DFT results

According to transition-state theory on rev-vdW-DF2//r2SCAN+rVV10, the reaction O-[C4H12NSi]* + Ta(NMe2)5 → O-Ta(NMe2)4* + [C4H12NSi]NMe2 (Ta(NMe2)5 = pentakis(dimethylamido)tantalum) at a full inhibitor layer of bis(dimethylamino)dimethylsilane (bound by SiMe2(NMe2)2 + H* → SiC4H12N* + C2H7N; 0.7 per nm²) on methylated a-SiO2 slab modeling SiOCH, bearing 2.8 Si-CH3 groups and 1.4 OH groups per nm² (10 Pa gas pressure, 1.45 nm² cell) (remark: not checked against measurements; a higher saddle may lie on the way; from a constrained structure, not a true saddle; one patch of a glass that a learned potential made; the slab may have a lower form; with estimated vibrations) has a log10 of the surface reaction rate constant relative to the adsorbed state, k in s⁻¹, T = 250 °C of -15.3. According to transition-state theory on HSE06-D3(BJ)//r2SCAN+rVV10, the reaction N-H* + HfCpCl3 → N-HfCl3* + CpH (HfCpCl3 = trichloro(cyclopentadienyl)hafnium) on amorphous Si3N4 with 4.3 NH2 and 4.3 NH per 100 Å² of surface (10 Pa gas pressure, 1.16 nm² cell) (remark: r2SCAN+rVV10 missed its lab check on sticking probabilities; its edge-sharing tetrahedra may be unusually reactive; one patch of a glass that a learned potential made; the slab has a lower form; with estimated vibrations) has a log10 of the surface reaction rate constant relative to the adsorbed state, k in s⁻¹, T = 250 °C of -4.3.